crystal & space group & case & method & result \\
\hline
AgPd₆CaN & F4̄3m, cubic & - & r²SCAN & volume 15.2 Å³ per atom \\
AuNb₃ & Pm3̄n, cubic & - & r²SCAN & shear modulus 70 GPa; Young's modulus 187 GPa \\
RuP₄ & C2/c, monoclinic & temperature: 300 & Boltzmann equation in r2SCAN & mean lattice thermal conductivity at 300 K by the Boltzmann equation in r2SCAN 17.49 W/(m K); lattice thermal conductivity in its worst direction at 300 K by the Boltzmann equation in r2SCAN 16.93 W/(m K); ratio of the best direction's lattice thermal conductivity to the worst's at 300 K by the Boltzmann equation in r2SCAN 1.06; mean width of the phonons, as a share of their frequency, at 300 K by the Boltzmann equation in r2SCAN 0.45 %; share of the lattice thermal conductivity that is tunnelling between modes at 300 K by the Boltzmann equation in r2SCAN 3.48 % \\
Ga₄ZnP₄S & Imm2, orthorhombic & - & r2SCAN+rVV10 & shear modulus 52 GPa; Young's modulus 130 GPa \\